First-principles data

PtNi₂Al [I4̄m2] / DFT (PBEsol) / polycrystalline longitudinal sound velocity: 5.266 km/s / v_t (polycrystal): 2.592 km/s / Debye temperature Θ_D from the average sound velocity: 375.9 K
Mg₂CdZnO₄ [P4̄m2], +1% uniaxial strain along [001] / DFT (PBEsol) / E_strained − E_unstrained: 0.065 meV atom⁻¹ / uniaxial stress (tension positive): 0.459 GPa
La₂Pd₃ [Immm] / DFT (r2SCAN) / lowest optical phonon frequency at Γ (imaginary shown as negative): 52.47 cm⁻¹
Ru₅Pt [P6̄2m] / BEEF-vdW / mean density of states in a window of roughly ±0.2 eV centred on E_F: 0.964 states/eV per atom / polarization-averaged intraband plasma energy: 4.847 eV / free-carrier plasma energy in the ab plane: 4.023 eV / c-axis Drude plasma frequency: 6.174 eV / direction-averaged ρλ: 9.356 10⁻¹⁶ Ω m² / bulk resistivity × MFP, basal plane: 13.20 10⁻¹⁶ Ω m²
ordered InP₀.₂₅Sb₀.₇₅ [R3m], -4.5% biaxial strain in the (0001) plane / DFT (PBEsol) / mean atomic volume: 30.3 Å^3/atom
Y₂InAlN₄ [P3m1] / DFT (PBEsol) / elastic stiffness coefficient c33: 155.9 GPa / elastic stiffness coefficient c44: 40.33 GPa / ν_H: 0.365 / polycrystalline longitudinal sound velocity: 5.963 km/s / v_t (polycrystal): 2.749 km/s / Debye temperature Θ_D from the average sound velocity: 370.9 K
Gd6Ga2CO [Fm-3m] / DFT (PBEsol) / mass density: 8.489 g/cm3 / mean distance to the closest neighbouring atom: 2.577 Å / unit-cell parameter a: 9.544 Å / mean bond length at the O site for 6-fold coordination: 2.397 Å / mean bond length at the C site for 6-fold coordination: 2.374 Å
FeGaGe [F4̄3m] / vdW-DF-cx / lowest optical phonon frequency at Γ (imaginary shown as negative): 203.4 cm⁻¹
Pd5Pb [R32] / hybrid DFT (HSE06) (remark: without LO-TO splitting) / maximum zone-center phonon frequency (no LO-TO splitting): 188 cm⁻¹
ThCr2Si2-type GdIr₂Si₂, +1% biaxial strain in the (001) plane / HSEsol / magnetic moment per atom: 0.00 Bohr magnetons per atom
VPtGe [P2₁/m], +4.5% biaxial strain in the (100) plane, other dimensions held / DFT (r2SCAN) / lowest optical phonon frequency at Γ (imaginary shown as negative): 67.72 cm⁻¹
cubic Laves phase YNi₂ / DFT (PBEsol) / lowest optical phonon frequency at Γ (imaginary shown as negative): 132.0 cm⁻¹
AgZn₂InSe₄ [I4̄2m], -1.5% biaxial strain in the (001) plane / DFT (r2SCAN) / lowest optical phonon frequency at Γ (imaginary shown as negative): 43.87 cm⁻¹
LaScSe₂ [P4/mmm], on the lattice of YScSe2 / DFT (r2SCAN) / bulk resistivity × MFP, basal plane: 10.57 10⁻¹⁶ Ω m² / product of resistivity and electron mean free path along the c direction: 10.38 10⁻¹⁶ Ω m²
Al₃BN₄ [P4̄3m], at 4.5 GPa / r²SCAN+D4 / mean atomic volume: 9.0 Å^3/atom
Cr₃MnAl₂ [P4mm] / hybrid DFT (HSE06) (remark: without LO-TO splitting) / maximum zone-center phonon frequency (no LO-TO splitting): 450 cm⁻¹